Calculated properties

At the PBE+D3(BJ) level, B substituting for C (site 5 of 6) in SnSi5C6 (Cm) (8.33% B) shows a computed widest gap near the Fermi level of 1.681 eV and a computed gap between filled and empty levels of 0.000 eV.
At the GGA-PBE level, neutral interstitial H in face-centered cubic palladium (27-atom cell, μ_i = μ_i(pure element)) shows a defect formation energy of -0.1 eV.
According to PET-MAD-S 1.6 (machine-learned potential), a Si-on-As substitution (site 4 of 4) in ordered Ga₀.₅Al₀.₅As (P1, No. 1) (1 out of 16) has a substitution energy of 1.6 eV.
According to GGA-PBE, the (101̄0) surface of CoAl₂ (P3̄m1, No. 164) (4.8 Å thick film) has a computed band gap of 0.0 eV.